DFT results

TaVSSe$_{3}$ (P3m1) was studied in LDA (VWN), where its average DOS within approximately ±0.2 eV of the Fermi level equals 0.647 states/eV per atom, its spin polarization around the Fermi energy equals -1.62 % and its maximum local spin moment equals 0.178 Bohr magnetons. Cd$_{3}$HgSe$_{4}$ (Pm) ((100)-plane biaxial strain: -2.4%) was studied in DFT-r2SCAN, where its calculated E$_{g}$ equals 0.52 eV. ScTiHf$_{2}$Pd$_{12}$ (I4/mmm) (-1% strain applied along the [100] axis) was studied in SOGGA, where its average DOS within approximately ±0.4 eV of the Fermi level equals 0.193 states/eV per atom, its strain energy equals 1.322 meV per atom and its uniaxial normal stress (compression negative) equals -2.876 GPa. RuGaO$_{4}$ (P2$_{1}$/c) was studied in DFT-r2SCAN, where its volume equals 10.4 Å³ per atom. Within vdW-DF-cx, ZrTiPd$_{2}$Si$_{2}$ (P-4m2) (remark: doubtful) is found to have an electron effective mass of 0.80 m0. Within DFT-PBEsol, CoIr$_{4}$Zn (P4/mmm) is found to have a calculated E$_{g}$ of 0.00 eV. normal spinel MgAl$_{2}$O$_{4}$ (-1.5% strain applied along the [111] axis) was studied in DSH (remark: doubtful: the k-mesh, or the interpolation on it, may be too coarse), where its absorption edge at α = 10 μm⁻¹ equals 9.277 eV. HgZn2Cd2STe4 (P1) (P1 order with 50% unlike pairs) was studied in DFT-PBEsol, where its calculated E$_{g}$ equals 0.45 eV. Within DFT-HSE06, chalcopyrite CuGaS$_{2}$ (+1.5% [100] uniaxial strain, lateral dimensions fixed) is found to have a mean nearest-neighbour (NN) spacing of 2.309 Å, a shortest center-to-vertex distance in the Cu coordination polyhedron of 2.339 Å and a longest Cu–neighbour distance in the first coordination sphere of 2.340 Å. Within DFT-r2SCAN, Ta$_{8}$Nb$_{2}$VMo (I4/mmm) is found to have a volume of 17.5 Å³ per atom. Within DFT-HSE06, PdS$_{6}$Br$_{2}$ (P-1) is found to have a calculated E$_{g}$ of 1.96 eV. Au$_{3}$BrI$_{2}$ (Imm2) was studied in DFT-HSE06, where its electron effective mass equals 0.22 m0. NbGeC$_{2}$ (P3m1) ((0001)-plane biaxial strain: +1%) was studied in DFT-r2SCAN, where its average DOS within approximately ±0.4 eV of the Fermi level equals 0.301 states/eV per atom, its strain energy equals 2.879 meV per atom and its average of the two in-plane principal stresses (tension taken as positive) equals 3.667 GPa. Within DFT-r2SCAN, HfTiGe (P-62m) (+2% [11-20] uniaxial strain, lateral dimensions fixed) is found to have a mean nearest-neighbour (NN) spacing of 2.686 Å, a shortest center-to-vertex distance in the Ti coordination polyhedron of 2.562 Å and a longest Ti–neighbour distance in the first coordination sphere of 2.734 Å. Within DFT-HSE06, SrMnGa (P4/nmm) is found to have a magnetic moment per atom of 1.33 μB per atom. Within DFT (LDA), KV$_{2}$S$_{2}$O (P4/mmm) is found to have a calculated E$_{g}$ of 0.00 eV. Within DFT-HSE06, Mg$_{2}$HfZrN$_{4}$ (P2/m) ((001)-plane biaxial strain: -1%) is found to have an a-axis lattice constant of 5.381 Å, a b-axis lattice constant of 3.161 Å, a c-axis lattice parameter of 5.539 Å, a volumetric mass density of 7.003 g/cc, a mean nearest-neighbour (NN) spacing of 2.211 Å and a shortest center-to-vertex distance in the Zr coordination polyhedron of 2.198 Å. Cu$_{3}$NbSeTe$_{3}$ (R3m) was studied in DFT-r2SCAN, where its volume equals 25.6 Å³ per atom. InGa$_{3}$Tl$_{4}$Se$_{8}$ (P3m1) ((0001)-plane biaxial strain: -0.5%) was studied in rev-vdW-DF2, where its volume equals 28.4 Å³ per atom. CsRbSn2O3 (R-3m) was studied in MACE-MPA-0+D3(BJ) (machine-learned potential), where its elastic stiffness constant C$_{44}$ equals 9.41 GPa, its polycrystalline Poisson's ratio ν (Hill average) equals 0.192, its longitudinal sound velocity v$_{l}$ (polycrystalline) equals 3.023 km/s, its transverse wave speed c$_{T}$ in a polycrystalline solid equals 1.867 km/s and its θ$_{D}$ from the mean sound velocity equals 206.3 K. Cs3RbOI2 (Immm) (+1% biaxial strain in the (001) plane) was studied in DFT (LDA), where its volume equals 41.4 Å³ per atom. Within DFT-r2SCAN, FeBiO4 (I41/a) is found to have an average DOS within approximately ±0.4 eV of the Fermi level of 0.248 states/eV per atom, a spin polarization around the Fermi energy of 68.64 % and a maximum local spin moment of 2.698 Bohr magnetons. Within r2SCAN+D3(BJ), C$_{6}$H$_{8}$B$_{2}$O$_{4}$ (P-1) is found to have an electron effective mass of 1.33 m0. TaCoPtAl (F-43m) was studied in EAM (force field), where its volume equals 15.3 Å³ per atom.